DFT results

| formula | symmetry | method | remark | net magnetization [μ_B/atom] |
|---|---|---|---|---|
| RhIrO4 | P21/c | r2SCAN | - | 0.00 |
| Al1 Cu42 Ni8 Pa14 | P$\bar{6}$ | r2SCAN | - | 0.00 |
| Cl1 F2 Sc1 | P4/mmm | r2SCAN | - | 0.00 |
| Br1 Hf1 | R$\bar{3}$m | rev-vdW-DF2 | - | 0.00 |
| orthorhombic Hg4As2BrCl | Pmma | r²SCAN+D4 | - | 0.00 |
| Ba1 H3 Pd1 | Pm$\bar{3}$m | r2SCAN | - | 0.00 |
| S2 Sn1 Sr1 | Fd$\bar{3}$m | r2SCAN | - | 0.00 |
| Li1 Sn1 | Imma | r2SCAN | - | 0.00 |
| RaBe3O4 | P-62c | r2SCAN | - | 0.00 |
| Ca1 Ga3 Li1 | R$\bar{3}$m | r2SCAN | - | 0.00 |
| Au1 Ga1 Ti1 | P6$_{3}$/mmc | r²SCAN+rVV10 | - | 0.00 |
| As1 Bi4 K1 Ni3 | P6/mmm | r2SCAN | - | 0.03 |
| Hg1 Sr2 | Pnma | r2SCAN | the magnetic order is undecided | 0.09 |
| Ga1 Sr1 | Cmcm | r2SCAN | - | 0.00 |
| Ca1 N8 | I4/mmm | r2SCAN | - | 0.00 |
| Br2O | I41/amd | r²SCAN+D4 | - | 0.00 |
| Zr3Pd4Bi4 | Amm2 | r²SCAN+rVV10 | - | 0.00 |
| O4 Pa1 Tl1 | P4/nbm | r2SCAN | - | 0.00 |
| Ba1 Ge3 Os1 | I4mm | r2SCAN | - | 0.00 |
| Ba2 Cl1 H1 Sb2 | Pm | r²SCAN+rVV10 | - | 0.00 |
| Na2TiTaS4 | P2/m | r2SCAN | - | 0.00 |
| Ho4 S12 Sn3 | R3c | r²SCAN+rVV10 | 4f moments left out | 0.00 |
| Br5 Ga1 Sn2 | Pbcn | r²SCAN+rVV10 | - | 0.00 |
| Cs2 Li2 Te4 Zr1 | C2/m | PBEsol | - | 0.00 |